According to r2SCAN, an O atom (bonded to 3 In; 2.77 Å from the defect) at an O vacancy (charge +2; the missing O was bonded to 2 In and 1 Zn; nearest metals In at 2.4 Å, Zn at 2.6 Å, In at 2.8 Å, In at 3.0 Å and In at 3.1 Å) in indium zinc oxide (amorphous, 2 In per 1 Zn) (remark: such values missed their lab check; a learned potential made the glass) has a nuclear quadrupole coupling constant C_Q of ¹⁷O of 3.06 MHz and an electric-field-gradient (EFG) asymmetry η of 0.23.
According to HSE06//r2SCAN+rVV10, the reaction 1/2 O2(g) → O(surface) on Ge(110) whose top Ge atoms each carry one H, after 4.4 O per nm² have adsorbed (periodic surface cell, 1.36 nm² in area) (remark: r2SCAN+rVV10 missed its lab check on metals) has an average ΔE of reaction over the coverage range from zero to the present coverage of -2.66 eV and a mean energy change of the reaction on going from 1.5 nm⁻² to this coverage of -2.71 eV.
At the RPBE//r2SCAN+rVV10 level, the reaction Br* + H* → HBr(g) (recombinative desorption) at the two atoms of one dimer (Ge-Br and Sn-H) on otherwise unpassivated Ge(001)-(2×1) (slab model with a 2.56 nm² lateral cell) (remark: not checked against measurements) shows a reaction energy with products at infinite separation of 1.06 eV, a ΔE_rxn (adsorbed products, before desorption) of 1.09 eV and a desorption energy of the gas-phase product of -0.03 eV.
According to B3LYP-D4/C-PCM, the first transition state in the aqueous cleavage of the Ge-O bond of Ge(GeH3)2(OH)-OGeH3 (a cluster model of germanium's native oxide) by HCl (3 further explicit waters, etchant at 1 mol/L, its parts already together, associative path; at this point: Ge-Cl forms and H transfer) has a length of the Ge–O bond to the leaving group of 1.901 Å, a magnitude of the imaginary wavenumber of 503 cm⁻¹, a d(Ge–Cl) of the forming bond of 2.984 Å and an attack angle relative to the bond to the leaving group of 168 deg.
At the ωB97X-D3(BJ) level, the gas-phase protolysis Mo(CH2CHCH2)Cp(CO)2 + H2O2 → Mo(OOH)Cp(CO)2 + CH3CHCH2 shows a Mo–C bond distance (reacting bond, first reactant) of 2.20 Å, a MBO of the reacting Mo–C bond in reactant 1 of 1.98, an atomic charge of Mo in the first reactant from Hirshfeld population analysis of 0.38 e, a length of the reacting H–O bond in the second reactant of 0.97 Å and a Mayer bond order (MBO) of the reactive H–O bond in the second reactant of 0.98.
At the PBEsol level, the band of the symmetric N-C stretch of CH3 bonded to N (one mode per cell) at the reacting site after the step O-H* + SiMe2(NMe2)2 → O-SiMe2(NMe2)* + HNMe2 on α-cristobalite SiO₂(101) with a single-silanol density of 4.9 nm⁻² (computational cell 1.6 nm² in area) (remark: not checked against measurements; the product may have lower forms; rough, from few k-points) shows an integrated IR absorption intensity per cell, summed over both in-plane polarisations of 46 km/mol.
At the LAK ΔSCF on r2SCAN geometries level, an O atom (of a hydroxyl; neighbours Zn at 1.98 Å (which has 4 O), In at 2.15 Å (5 O), Zn at 2.20 Å (4 O); H at 1.004 Å; 1.0 Å from the defect) at interstitial H (charge +1; as a hydroxyl; nearest metals Zn at 2.5 Å, Zn at 2.5 Å, In at 2.6 Å, Zn at 2.9 Å and Zn at 2.9 Å) in amorphous In-Zn oxide (In:Zn = 1:1) (remark: a learned potential made the glass; without the cell's charged background, about 0.2 eV higher per unit of positive charge) shows an oxygen 1s core-level binding energy minus its mean value in the film without defects of 2.00 eV.
According to HSE06, interstitial O near the interface of Al2O3 on cation-terminated In0.5Ga0.5As(001) (0.7 Å into the In0.5Ga0.5As from interface 2, the lower cation-terminated (001) face of In0.5Ga0.5As against Al2O3, bonded to 1 As + 1 In at charge +2, bonded to 1 Al + 1 Ga + 1 In at charge -2) (remark: one site in one model; includes a wider rearrangement of the stack; the defect moves or rebonds away from this site; a charge may be bound only by the small cell; its depth differs with its charge; this method missed its lab check; includes rebonding) has a configuration coordinate displacement ΔQ for the 0/-2 transition of 25.2 amu^½ Å.
At the HSE06 ΔSCF on r2SCAN+rVV10 geometries level, a surface Hf atom (bonded to 6 O, and to S of the adsorbate; 1.3 Å below the adsorbate-free surface's top heavy atom) beside reacted MeSH (split into CH3S (on Hf) and H (on O)) on pristine monoclinic HfO₂(1̄11) (coverage 0.76 × 10¹⁴ cm⁻²) (remark: its lab check passed, but had no case like this; other products may be lower; less sure for a transition metal in a compound) shows a Hf 4f7/2 binding energy shift relative to the substrate peak of -0.12 eV.
According to rev-vdW-DF2, an ordered monolayer of the sulfonic acid C6H6O3S (R-SO3H → RSO3* + ½ H2, R = phenyl) on unmodified molybdenum (110) (coverage 4.09 molecules nm⁻², 2 per surface cell) (remark: this kind of calculation missed its lab check; such changes were mostly too negative) has an overlayer-induced change in work function ΔW of -2.81 eV.
According to HSE06 ΔSCF on r2SCAN+rVV10 geometries, an N atom (in C12H29N3Ta; bonded to 2 C and Ta, and to Ga of the surface) of the adsorbed product of the step O-H* + Ta(NtBu)(NEt2)3 → O-Ta(NtBu)(NEt2)2* + HNEt2 on amorphous InGaZnO₄ bearing 6.9 OH groups per square nanometer (coverage 0.86 × 10¹⁴ cm⁻²) (remark: its lab check passed, but had no case like this; one small patch, and a learned potential made the glass; the surface is metastable, as it has a lower form; the product may have lower forms) has a BE(N 1s) relative to E_vac of the surface prior to adsorption (single-line experimental calibration) of 403.43 eV.
At the rev-vdW-DF2 level, Nb substituted for a single top-layer N atom at the (100) face of TiN (Nb moves off-site on relaxation) (remark: this method missed its lab check on pure metals) shows a substitutional energy of Nb in place of N (Nb from bulk Nb, N to NH₃ gas − 3/2 H₂) of 5.35 eV and a ΔE_seg (this site minus the equivalent site at 4.3 Å depth) of -5.46 eV.
According to r2SCAN+rVV10, the band of the antisymmetric deformation of SiH3 bonded to Si (2 modes per cell) at the reacting site after the step SiH3CH3(g) → SiH3* + CH3* (at two bonded surface atoms (bare Si and bare Si)) on (110)-oriented silicon with hydrogen surface termination outside the reaction site (computational cell 1.3 nm² in area) (remark: the product may have lower forms) has a harmonic freq. (intensity-weighted avg.) of 939 cm⁻¹ and a harmonic wavenumber ν̃ of the deuterated analogue (D instead of H) of 673 cm⁻¹.
According to PBE0-D3(BJ)//ωB97X-D3(BJ), the gas-phase oxidative addition TaHCp2 + HF → TaH2Cp2F (remark: the same calculation in ωB97M-V missed its lab check on transition metals' reaction enthalpies; strong spin-orbit coupling is left out) has a reaction enthalpy ΔHr (298 K) of -170.5 kJ/mol.
According to r2SCAN+rVV10, tetragonal (P42/nmc) Hf0.5Zr0.5O2 with Sc on 3.12% of the cation sites and P on 3.12% of the cation sites (stress-free, one quasi-random Hf15Zr15ScPO64 cell) (remark: this method missed its lab check) has an E − E_Pca2_1 of -19.1 meV per formula unit.
According to HSE06 on r2SCAN geometries, an O atom (bonded to 1 Ga and 3 Zn; 3.12 Å from the defect) at an O vacancy holding one H (charge +1; as H on metal; the missing O was bonded to 2 Ga and 1 Zn; nearest metals Ga at 1.7 Å, Ga at 1.7 Å, Zn at 2.6 Å, Ga at 3.5 Å and Zn at 3.5 Å) in amorphous In-Ga-Zn oxide (In:Ga:Zn = 2:3:1) (remark: such values missed their lab check; a learned potential made the glass; includes a lasting rearrangement of the glass) has a nuclear quadrupole coupling constant C_Q of ¹⁷O of 2.76 MHz.
According to HSE06, Be on B's site next to a vacancy of B in cubic BAs [F-43m] (in its lowest form at each charge) (remark: the spin is unsure; it may have changed its form; not checked against measurements) has a ΔEf (q = 0) at a hydrostatic volume change ΔV/V0 = -1.5% of 30 meV, a strain-induced change in formation energy of the defect in charge state 0, most favourable orientation, (001) biaxial strain of -2% of -495 meV and a strain-induced change in formation energy of the defect in charge state 0, most favourable orientation, (001) biaxial strain of +2% of -318 meV.
At the r2SCAN level, the In–vacancy complex (In_Cd–Va_Te) in zinc blende CdTe (charge -1, atom: Cd with 1 Cd at 2.78 Å and 3 Te at 2.95 to 3.24 Å, 2.1 Å from the defect) (remark: the vacancy's electrons may be shared out unevenly) shows a ground-state partial charge on cadmium from Bader analysis of 0.37 e and a shift in the QTAIM atomic charge of Cd from its value in the defect-free crystal of -0.23 e.
At the LAK on r2SCAN geometries level, BN in the cubic F-43m structure with 3.12% of the B atoms replaced by Zn (2.7×10²¹ cm⁻³) (periodically repeated neutral dopants, lattice constants fixed at the undoped r2SCAN values, no SOC) (remark: not checked against measurements; its carriers are neither clearly free nor bound) shows a ΔEC on doping (host-core aligned) of 0.095 eV, a spectral weight retained by the conduction band edge of 96 %, an atom-projected weight of Zn at the conduction band edge EC of 4.3 % and an exchange splitting of the conduction band minimum (minority minus majority spin) of 0.005 eV.
According to HSE06, the Hf–N complex (Hf_La–N_O) in hexagonal La₂O₃ (ground-state configuration in each charge state) (remark: the supercell may bias an open shell's anisotropy; not checked against measurements) has a formation energy shift per percent of tensile biaxial (001) strain, q = +3, at EF = EV of -17 meV/%, a dE_f/dε for uniaxial stress ∥ [100] (ε > 0 in tension, q = +3, EF = E_VBM, min. over orientations) of -20 meV/% and an upper limit over orientations of the formation energy vs. tensile strain slope, uniaxial stress along [100], charge +3, Fermi energy at the valence band edge of 9 meV/%.
According to LAK with a full core hole on r2SCAN geometries, an O atom (neighbours Zn at 1.92 Å (which has 4 O), In at 2.10 Å (6 O), In at 2.15 Å (6 O), In at 2.25 Å (6 O)) in a-InGaZnO (In:Ga:Zn = 2:1:3) (sample from quench run 1, no defects, structurally rearranged to lower energy, line broadening of 1 eV, absolute energy scale set by the measured peak of ZnO) (remark: such values missed their lab check; a learned potential made the glass) has an E_onset (O K-edge, σ = 0.25 Mb) of 531.90 eV, an intensity-weighted mean energy of the O K-edge absorption (528–548 eV) of 538.77 eV, an O K-edge XANES peak energy (peak 1 of 2) of 533.8 eV and an O K-edge photoabsorption peak location (no. 2 of 2) of 541.8 eV.
At the ωB97X-D3(BJ) level, gaseous MoH(N(SiH3)2)(MeCp)(CO)(NO) shows a μ of 4.49 D.
According to r2SCAN-D4/SMD//B3LYP-D4 with no outer waters, the aqueous conversion of [Ba(HO2)(OH)(H2O)6] (distorted square antiprismatic, singlet, ligand bound by 1 OH, protonated at coordinated O) to [Ba(HO2)(OH)(H2O)5] (dodecahedral, singlet, ligand bound by 1 O and 1 OH, protonated at coordinated O) (balanced by liquid water; ligand, in any protonation state: peroxide) (remark: not checked against measurements) has a standard-state Gibbs free energy change (25 °C) of -4.4 kJ/mol.
According to ωB97M-V/SMD//B3LYP-D4 with 12 explicit outer waters, [MoO(C₅H₇O₂)(OH)₂(H₂O)]⁰(aq) (octahedral, doublet, ligand bound by 2 carbonyl O; ligand, in any protonation state: acetylacetonate) has an intrinsic atomic orbital charge summed over the explicit outer waters of -0.08 e.